{"formula": "(NF3)(CF4)", "sg": "R3m", "xc": "BSE on r²SCAN", "nitrogen K-edge XANES linear dichroic signal [Mb]": 12.026, "E_CBM − E_peak for the first N K-edge XANES peak (BSE) [eV]": 9.8}
{"formula": "monoclinic CF5NO", "sg": "Cm, monoclinic", "xc": "BSE on r²SCAN", "nitrogen K-edge XANES linear dichroic signal [Mb]": 24.396, "E_CBM − E_peak for the first N K-edge XANES peak (BSE) [eV]": 10.1}